Computed values

At the HSE06 ΔSCF on r2SCAN+rVV10 geometries level, a surface Hf atom (bonded to 5 O and F, and to C of the adsorbate; 3.4 Å below the adsorbate-free surface's top heavy atom) beside intact adsorbed Ru(EtCp)2 on amorphous HfO2 bearing 6.7 fluorine atoms per square nanometer (θ = 0.84 nm⁻²) (remark: its lab check passed, but had no case like this; one small patch, and a learned potential made the glass; the surface is metastable, as it has a lower form; its calibration, in a metal, may not carry over; less sure, as electrons probably drifted into a level that the hole pulls down; less sure for a transition metal in a compound) shows a core-level Hf 4f7/2 binding energy (from the vacuum level of the adsorbate-free surface, calibrated to one measured line) of 22.52 eV.